Computed values

r2SCAN meta-GGA gives an ordered alloy with As on 1 of 8 P sites in indium(III) phosphide (InP) (F-43m) (modeled as electrically neutral In<sub>8</sub>P<sub>7</sub>As in a F-43m cell) (remark: good to about 1 Å³) a solute-induced change in volume ΔV per atom of arsenic, referenced to the pure matrix of 5.1 Å3.